amorphous InGaZnO4 of low density (5.24 g/cm³), O atom (bonded to 2 Ga and 2 Zn; 3.37 Å from the defect) at interstitial H (charge -1; as a hydroxyl; nearest metals Zn at 2.4 Å, Zn at 2.4 Å, Ga at 2.7 Å, In at 3.0 Å and Zn at 3.4 Å) by LAK on r2SCAN geometries (remark: such values missed their lab check; a learned potential made the glass; metals trap two of the electrons, and in HSE06 such forms are almost never as stable as charge +1; includes a lasting rearrangement of the glass) → NQCC C_Q for ¹⁷O -2.80 MHz